Computed values

crystal; symmetry; system; method; result
La2BiTe; R-3m; P-for-Te substitution, substituted fraction x = 1/7; DFT-PBEsol; substitution energy E_sub 0.2 eV
PtAgCu5Al; R3m; (11-20) surface plane, 8.3 Å thick; vdW-DF-C09; mean density of states in a window of roughly ±0.2 eV centred on E_F 0.402 states/eV per atom
NiCu5Al6; Cmmm; -; HSE12s; mean density of states in a window of roughly ±0.4 eV centred on E_F 0.173 states/eV per atom
TiV2; -; (10-10) film, about 13 Å thick, with Ta for the outermost V; DFT-HSE06; mean density of states in a window of roughly ±0.2 eV centred on E_F 1.081 states/eV per atom